Computed values

1. monoclinic Ba2Bi2O2S3 (No. 12): r2SCAN+rVV10 EFG V_zz (Ba) 7.32 ×10²¹ V/m², Ba-site field-gradient asymmetry parameter 0.22, absolute value of the nuclear quadrupole coupling constant of barium 41.8 MHz, highest Ba NQR frequency 21.0 MHz, EFG V_zz (Bi) -48.8 ×10²¹ V/m², Bi-site field-gradient asymmetry parameter 0.03
2. monoclinic Sr-Pd compound Sr2Pd (No. 12): r2SCAN+rVV10 EFG V_zz (Pd) -5.49 ×10²¹ V/m², Pd-site field-gradient asymmetry parameter 0.69, absolute value of the nuclear quadrupole coupling constant of palladium 87.6 MHz, highest Pd NQR frequency 24.4 MHz
3. orthorhombic strontium selenite (No. 62): r²SCAN EFG V_zz (Sr) -3.96 ×10²¹ V/m², Sr-site field-gradient asymmetry parameter 0.30, absolute value of the nuclear quadrupole coupling constant of strontium 29.2 MHz, highest Sr NQR frequency 4.83 MHz, EFG V_zz (Se) -35.0 ×10²¹ V/m², Se-site field-gradient asymmetry parameter 0.03
4. tetragonal Ba-In-Ga-Al compound Ba2InGa4Al3 (No. 115): r²SCAN EFG V_zz (Ba) 3.42 ×10²¹ V/m², Ba-site field-gradient asymmetry parameter 0.13, absolute value of the nuclear quadrupole coupling constant of barium 19.5 MHz, highest Ba NQR frequency 9.77 MHz, EFG V_zz (In) -8.96 ×10²¹ V/m², In-site field-gradient asymmetry parameter 0.00
5. monoclinic Ba2CaIn2P4 (barium calcium indium phosphide) (No. 12): r2SCAN+rVV10 EFG V_zz (Ba) -2.96 ×10²¹ V/m², Ba-site field-gradient asymmetry parameter 0.18, absolute value of the nuclear quadrupole coupling constant of barium 16.9 MHz, highest Ba NQR frequency 8.50 MHz, EFG V_zz (Ca) 4.60 ×10²¹ V/m², Ca-site field-gradient asymmetry parameter 0.05
6. tetragonal Eu-Ag compound Eu3Ag2 (No. 127): r²SCAN EFG V_zz (Ag) -4.27 ×10²¹ V/m², Ag-site field-gradient asymmetry parameter 0.51
7. Y3AgO6 (P-1): r²SCAN EFG V_zz (Ag) 2.87 ×10²¹ V/m², Ag-site field-gradient asymmetry parameter 0.69
8. orthorhombic Ag5AsSe4Cl2 (No. 38): r2SCAN+rVV10 EFG V_zz (As) 1.11 ×10²¹ V/m², As-site field-gradient asymmetry parameter 0.84, absolute value of the nuclear quadrupole coupling constant of arsenic 8.32 MHz, highest As NQR frequency 4.63 MHz, EFG V_zz (Cl) -5.78 ×10²¹ V/m², Cl-site field-gradient asymmetry parameter 0.13
9. SrNiRuGa2 (I-4m2): r²SCAN EFG V_zz (Sr) -7.58 ×10²¹ V/m², Sr-site field-gradient asymmetry parameter 0.00, absolute value of the nuclear quadrupole coupling constant of strontium 55.9 MHz, highest Sr NQR frequency 9.32 MHz, EFG V_zz (Ni) 0.94 ×10²¹ V/m², Ni-site field-gradient asymmetry parameter 0.00
10. rhombohedral ZrTi6Ge4 (zirconium titanium germanide) (No. 166): r²SCAN EFG V_zz (Zr) -8.48 ×10²¹ V/m², Zr-site field-gradient asymmetry parameter 0.00, absolute value of the nuclear quadrupole coupling constant of zirconium 36.1 MHz, highest Zr NQR frequency 10.8 MHz, EFG V_zz (Ti) -3.24 ×10²¹ V/m², Ti-site field-gradient asymmetry parameter 0.44
11. tetragonal LaEuPd4Si4 (lanthanum europium palladium silicide) (No. 123): r²SCAN EFG V_zz (La) 0.51 ×10²¹ V/m², La-site field-gradient asymmetry parameter 0.00, absolute value of the nuclear quadrupole coupling constant of lanthanum 2.54 MHz, highest La NQR frequency 0.544 MHz, EFG V_zz (Eu) -1.81 ×10²¹ V/m², Eu-site field-gradient asymmetry parameter 0.00
12. orthorhombic Y-Pd-Sn compound YPd2Sn4 (No. 62): r²SCAN EFG V_zz (Y) 3.14 ×10²¹ V/m², Y-site field-gradient asymmetry parameter 0.57
13. hexagonal Sr-Au-Ga compound Sr2Au3Ga6 (No. 189): r²SCAN EFG V_zz (Sr) -1.59 ×10²¹ V/m², Sr-site field-gradient asymmetry parameter 0.00, absolute value of the nuclear quadrupole coupling constant of strontium 11.7 MHz, highest Sr NQR frequency 1.95 MHz
14. Sr4BiO(PO4)3 (P21/m): r²SCAN EFG V_zz (Bi) -106 ×10²¹ V/m², Bi-site field-gradient asymmetry parameter 0.00, absolute value of the nuclear quadrupole coupling constant of bismuth 1077 MHz, highest Bi NQR frequency 180 MHz
15. orthorhombic YNbRh2Sb2 (yttrium niobium rhodium antimonide) (No. 31): r²SCAN EFG V_zz (Y) -1.97 ×10²¹ V/m², Y-site field-gradient asymmetry parameter 0.52, EFG V_zz (Nb) 1.13 ×10²¹ V/m², Nb-site field-gradient asymmetry parameter 0.47, absolute value of the nuclear quadrupole coupling constant of niobium 8.72 MHz, highest Nb NQR frequency 1.43 MHz
16. hexagonal Hf4GaPN2 (No. 187): r²SCAN EFG V_zz (N) -0.20 ×10²¹ V/m², N-site field-gradient asymmetry parameter 0.00, absolute value of the nuclear quadrupole coupling constant of nitrogen 0.100 MHz, highest N NQR frequency 0.075 MHz
17. orthorhombic La7Ag2Te2 (lanthanum silver telluride) (No. 44): r²SCAN EFG V_zz (Ag) -8.46 ×10²¹ V/m², Ag-site field-gradient asymmetry parameter 0.02
18. tetragonal Ni4In2N (nickel indium nitride) (No. 139): r²SCAN EFG V_zz (In) -1.80 ×10²¹ V/m², In-site field-gradient asymmetry parameter 0.00, absolute value of the nuclear quadrupole coupling constant of indium 33.6 MHz, highest In NQR frequency 5.59 MHz, EFG V_zz (N) 1.03 ×10²¹ V/m², N-site field-gradient asymmetry parameter 0.00
19. monoclinic K2Cd2PoO6 (No. 12): r²SCAN EFG V_zz (K) -3.32 ×10²¹ V/m², K-site field-gradient asymmetry parameter 0.56, absolute value of the nuclear quadrupole coupling constant of potassium 4.85 MHz, highest K NQR frequency 2.55 MHz, EFG V_zz (Cd) 7.89 ×10²¹ V/m², Cd-site field-gradient asymmetry parameter 0.18
20. monoclinic UFeAs (uranium iron arsenide) (No. 12): r²SCAN EFG V_zz (Fe) 11.0 ×10²¹ V/m², Fe-site field-gradient asymmetry parameter 0.12, EFG V_zz (As) -3.33 ×10²¹ V/m², As-site field-gradient asymmetry parameter 0.39, absolute value of the nuclear quadrupole coupling constant of arsenic 25.1 MHz, highest As NQR frequency 12.9 MHz
21. orthorhombic Mg-Au-Ga compound Mg8AuGa2 (No. 71): r²SCAN EFG V_zz (Ga) -2.33 ×10²¹ V/m², Ga-site field-gradient asymmetry parameter 0.67, absolute value of the nuclear quadrupole coupling constant of gallium 9.63 MHz, highest Ga NQR frequency 5.16 MHz
22. tetragonal Ba7AgBi2O2 (barium silver bismuth oxide) (No. 139): r2SCAN+rVV10 EFG V_zz (O) 2.79 ×10²¹ V/m², O-site field-gradient asymmetry parameter 0.15, absolute value of the nuclear quadrupole coupling constant of oxygen 1.73 MHz, highest O NQR frequency 0.516 MHz
23. monoclinic Sr-Pd-Zn compound Sr6Pd3Zn (No. 11): r²SCAN EFG V_zz (Zn) -4.06 ×10²¹ V/m², Zn-site field-gradient asymmetry parameter 0.08, absolute value of the nuclear quadrupole coupling constant of zinc 12.0 MHz, highest Zn NQR frequency 3.59 MHz
24. YAu2Al (P63/mmc): r²SCAN EFG V_zz (Y) -3.43 ×10²¹ V/m², Y-site field-gradient asymmetry parameter 0.00, EFG V_zz (Al) 3.16 ×10²¹ V/m², Al-site field-gradient asymmetry parameter 0.00, absolute value of the nuclear quadrupole coupling constant of aluminum 11.2 MHz, highest Al NQR frequency 3.36 MHz